{"formula": "Co2 Mg1 Nb1", "sg": "Fm-3m, cubic", "case": "(110) face, 8.4 Å thick film", "xc": "r2SCAN+rVV10", "electronic density of states near the Fermi level (within about 0.2 eV) [states/eV per atom]": 0.621, "spin polarisation of the electronic states near the Fermi level [%]": 3.29, "maximum local spin moment [Bohr magnetons]": 1.337}
{"formula": "InGaN2", "sg": "Amm2", "case": "neutral Ga vacancy (site 1 of 2), 32-atom cell", "xc": "r2SCAN+rVV10", "total magnetic moment per cell [Bohr magnetons]": 3, "maximum local spin moment [Bohr magnetons]": 0.662}
{"formula": "CaAlGeO4F", "sg": "C2/c", "xc": "HSE06+BSE", "RI at 589 nm (incl. excitons)": 1.803}
{"formula": "Ag3 La1 Sb2", "sg": "P-3m1, trigonal", "case": "(10-10) face, 8.0 Å thick film", "xc": "HISS", "remark": "doubtful: it includes the strain energy of another functional's geometry", "surface energy per unit area [J m⁻²]": 0.83}
{"formula": "Mo4 Ta1 Ti1", "sg": "Cmmm, orthorhombic", "case": "(100) face, 4.4 Å thick film", "xc": "r²SCAN", "electronic density of states near the Fermi level (within about 0.2 eV) [states/eV per atom]": 1.492}
{"formula": "Ga1 O1 Sc3", "sg": "P6_3/mmc, hexagonal", "xc": "r2SCAN+rVV10", "formation enthalpy [eV per atom]": -1.65}
{"formula": "B4 Cr1 La1", "sg": "Cmmm, orthorhombic", "xc": "GGA-PBEsol", "computed E_gap [eV]": 0.00}
{"formula": "As2 Bi1 P3 Y6", "sg": "C2, monoclinic", "xc": "HSE06", "remark": "doubtful: it includes the strain energy of another functional's geometry", "formation enthalpy [eV per atom]": -1.68}